Calculated properties

the gas-phase protolysis SiH2IOCH3 + CH3OH → SiH2(OCH3)2 + HI
functional: CCSD(T)//ωB97X-D3(BJ)
reaction enthalpy ΔH_r (298 K): -27.8 kJ mol⁻¹

polar Pca2₁ ZrO2 with cation-site La and anion-site H fractions of 3.12% and 1.56% respectively, zero pressure, one Zr31LaO63H SQS
functional: r2SCAN+rVV10
remark: not checked against measurements
lattice parameter a: 5.282 angstrom
unit-cell parameter b: 5.078 angstrom
c: 5.101 angstrom

vitreous Hf2Si2O5N2, reaction Hf-N + H2 → Hf-H + H-N of one molecule with one Hf-N bond, one typical bond, r = 2.46 Å, θ(Hf–N–X) = 94°/94°/127°, nearest neighbors of attacked Hf: 5 O and 3 N, of leaving N: 1 Si and 3 Hf
functional: rev-vdW-DF2 on r2SCAN+rVV10 geometries
remark: not checked against measurements; a learned potential made the glass; the search is unsure in glasses with a metal
energy of the unreacted molecule adjacent to the bond vs. the isolated molecule and guest-free glass: 1.04 eV

amorphous In-Zn oxide (In:Zn = 5:1), In atom (bonded to 4 O; 3.74 Å from the defect) at an O vacancy holding one H (charge -1; as H on metal; the missing O was bonded to 3 In; nearest metals In at 1.9 Å, In at 2.0 Å, In at 3.4 Å, In at 3.5 Å and Zn at 3.5 Å)
functional: LAK on r2SCAN geometries
remark: such values missed their lab check, which had only other elements; a learned potential made the glass; it may ionize in a larger cell; metals trap two of the electrons, and in HSE06 such forms are almost never as stable as charge +1
¹¹⁵In nuclear quadrupole coupling constant (C_Q): 295 MHz

amorphous In-Ga-Zn oxide (In:Ga:Zn = 5:1:3), Zn atom (neighbours O at 1.90, 1.91, 2.02 and 2.04 Å; nearest metal Zn at 2.86 Å; 2.56 Å from the defect) at interstitial H (charge +1; as a hydroxyl; nearest metals Zn at 2.3 Å, Zn at 2.4 Å, Zn at 2.6 Å, In at 2.8 Å and Zn at 3.0 Å)
functional: LAK on r2SCAN geometries
remark: such values missed their lab check; a learned potential made the glass
⁶⁷Zn C_Q: -21.1 MHz
EFG asymmetry parameter η: 0.61

Si3H8(ads) → SiH3SiHSiH3(ads) + H(ads) on C54 TiSi2(111) (Si termination, N(CH3)2 precoverage 3.7 nm⁻²), simulation cell of 1.36 nm² in the surface plane
functional: optB88-vdW//rev-vdW-DF2
remark: the same calculation in rev-vdW-DF2 missed its lab check on clean surfaces' barriers; an adsorbed state may be short-lived; it may split as it lands; the layer rearranges into a higher form than its reference, and a lower one may exist
activation energy (E_a) relative to the adsorbed reactant state: 0.65 eV

perovskite SrHfO3 with 1 Bi for Sr and 1 K for Sr in 8 formula units, lowest arrangement found, stress-free, space group Pm, pseudocubic axes a ≤ b ≤ c, single domain at 0 K and fixed strain
functional: r2SCAN+rVV10 with PBEsol's Born charges and ε∞
remark: not checked against measurements; the cell is polar, so this may be a frozen ferroelectric's response
relative permittivity ε_r in the a direction from the D–E chord between ±1 MV/cm: 36.0
P_ind along a at 1 MV/cm: 3.10 μC cm⁻²
energy storage density (ESD) for a field of 1 MV/cm parallel to a: 1.58 J/cm³

α-cristobalite SiO2(101) surface with 4.9 single silanol groups per nm², band of the O-H stretch of weakly hydrogen-bonded OH bonded to Si (one mode per cell) at the reacting site before the step O-Ru(C5H5)* + H2O → O-Ru(OH)* + CpH (earlier: RuCp2 binds at O-H and loses Cp as CpH), lateral cell size 1.6 nm²
functional: r2SCAN+rVV10
remark: such values missed their lab check in r2SCAN+rVV10
harmonic normal-mode frequency: 3678 cm^-1
harmonic frequency of the deuterated isotopologue (D replacing H): 2679 cm^-1

ZrO2:Y,Gd (P21/c monoclinic), Y on 3.12% and Gd on 3.12% of cation sites, compensating vacancies on 1.56% of O sites, zero pressure, one Zr30YGdO63 SQS
functional: r2SCAN+rVV10
remark: not checked against measurements
bulk modulus (Voigt–Reuss–Hill average): 178 GPa
G_VRH: 87 GPa

β-Si3N4(0001) precovered with 6.0 F nm⁻² and 6.0 NH nm⁻², with a further 5.3 HF nm⁻² adsorbed, removal of one surface atom as SiF4(g), lateral cell area of 1.50 nm²
functional: HSE06//r2SCAN+rVV10
remark: not checked against measurements; a rebuilt layer, which a real surface needn't reach; an upper bound
E_rem, lowest value among the sites found, any ligands sourced from the surface: 1.26 eV

zinc blende GaN with Ca on 8.33% of the cation sites and Nb on 4.17% of the cation sites, stress-free, one quasi-random Ga42Ca4Nb2N48 cell
functional: r2SCAN+rVV10
Ga effective coordination number: 3.9
average bond distance of Ga to its bonded neighbors: 1.951 angstrom
Nb effective coordination number: 4.0
average bond distance of Nb to its bonded neighbors: 1.952 angstrom
Ca effective coordination number: 4.0
average bond distance of Ca to its bonded neighbors: 2.242 angstrom

gaseous Cr(CO)4(PF3)⁻, anion of: tetracarbonyl(trifluorophosphine)chromium
functional: ωB97M-V//ωB97X-D3(BJ)
multiplicity of the electronic ground state: 2

gaseous GaMe(iBu), name: isobutyl(methyl)gallium
functional: binary-encounter-Bethe (BEB) theory on G0W0 levels//ωB97X-D3(BJ)
remark: not checked against measurements
total ionisation cross section σ_ion for 50 eV electrons: 18.2 Å²
total ionisation cross section σ_ion for 70 eV electrons: 19.0 Å²
total ionisation cross section σ_ion for 100 eV electrons: 18.3 Å²
total ionisation cross section σ_ion for 200 eV electrons: 14.5 Å²
total ionisation cross section σ_ion for 500 eV electrons: 8.63 Å²
total ionisation cross section σ_ion for 1000 eV electrons: 5.31 Å²

a 6-atom Fe cluster on bare GaAs(110)
functional: r2SCAN+rVV10
remark: this method missed its lab check; reactions weren't searched for, so a lower one may exist
energy of the surface-bond-breaking configuration relative to the lowest-energy intact configuration: -2.07 eV

amorphous In-Ga-Zn-O (In:Ga:Zn = 3:2:1), O atom (bonded to 2 In, 1 Ga and 1 Zn; 2.48 Å from the defect) at an O vacancy with one H 2.3 Å away (charge -1; as H on metal; the missing O was bonded to 2 In and 2 Ga; the metals nearest to the vacant site are In at 1.8 Å, Ga at 2.2 Å, In at 2.4 Å, Ga at 2.4 Å and In at 2.8 Å)
functional: r2SCAN
remark: not checked against measurements; a learned potential made the glass; metals trap two of the electrons, and in HSE06 such forms are almost never as stable as charge +1; without the cell's charged background, about 0.2 eV higher per unit of positive charge; with the core hole its sign may differ
initial-state contribution to the O 1s binding energy shift from the average over O atoms in the defect-free film: 0.45 eV
initial-state oxygen 1s core-electron binding energy minus that of the same atom without the defect: 0.18 eV

cubic ZrAl3 (space group Pm-3m), aluminum vacancy adjacent to interstitial oxygen
functional: r2SCAN
remark: not checked against measurements; probably only metastable against splitting into two defects
ΔE_f relative to the most stable O site (Al-rich limit set by E_f = 0 for a native defect): 1.34 eV
ΔE_f relative to the most stable O site (Zr-rich limit set by E_f = 0 for a native defect): 0.51 eV
defect formation energy relative to the lowest-energy O site, with chemical potentials halfway between their extremes: 0.74 eV